First-principles data

Within GGA-PBEsol, the (10-10) surface of trigonal LuSc2N3 (P-3m1) (8.4 Å slab) is found to have a DOS within ~0.2 eV of EF of 0.292 states/eV per atom.
Selenium-site phosphorus (P(Se)) (site 2 of 4) in monoclinic ordered CdS0.5Se0.5 (Pm) (1/8 substitution) was studied in GGA-PBE, where its unit-cell parameter a equals 6.991 angstrom, its unit cell dimension b equals 4.232 angstrom, its c lattice constant equals 14.92 angstrom, its average bond length at the dopant site (4 nearest neighbors) equals 2.536 angstrom and its relative change in volume per atom equals -0.850 %.
Within HSE, wurtzite InN (P63mc) is found to have a calculated energy gap of 0.72 eV. In the lab, it shows a band gap of 0.68 eV (300 K, direct).
The (100) surface of orthorhombic ordered InSe0.5S0.5 (Pmn2_1) (6.0 Å slab) was studied in GGA-PBEsol, where its surface energy σ equals 0.59 J m-2.
Within GGA-PBE, orthorhombic AuPb2Sn2 (Aea2) is found to have a formation energy per atom of -0.06 eV atom⁻¹.
Neutral antisite tellurium on the platinum sublattice (Te(Pt)) in moncheite (PtTe2) (in the tellurium-rich limit, using a cell of 27 atoms) was studied in GGA-PBE (remark: doubtful: it includes the strain energy of another functional's geometry), where its energy of formation equals 1.37 eV.
Within RPBE, the (11-20) surface of ferroelectric LiTaO3 (10.3 Å slab) is found to have an electron affinity χ of 3.03 eV.
The (100) surface of Cu2Sb-type MnAlGe (P4/nmm) (3.8 Å film) was studied in r²SCAN, where its DOS within ~0.2 eV of EF equals 0.574 states/eV per atom, its spin polarization near the Fermi level equals -47.14 % and its maximum local spin moment equals 3.687 Bohr magnetons.